We ran r2SCAN+rVV10 on Br-exchanged Si(111):H (one H per top Si atom) with 5.2 H per nm² converted to Br (1.15 nm² cell) (remark: from a provisional projection) and found that its mean Br-Si ICOHP (added Br bonded to 1 Si) is -6.23 eV and its mean Br-Si bond order ICOBI (added Br bonded to 1 Si) is 0.92.